DFT results

Task: estimate the PET-OMat-S (machine-learned potential) result for an isolated sheet of Nb<sub>3</sub>S<sub>3</sub>TeSe<sub>2</sub> (remark: doubtful: the cell and its end members may not have kept one structure).
Answer: E<sub>mix</sub> (reference: NbSSe and NbSTe sheets of the same type) 0.409 meV per atom

Q: What does GGA-PBEsol give for an isolated sheet of ordered NbSTe<sub>0.75</sub>Se<sub>0.25</sub>?
A: The E<sub>mix</sub> (reference: NbSSe and NbSTe sheets of the same type) is 2.518 meV per atom.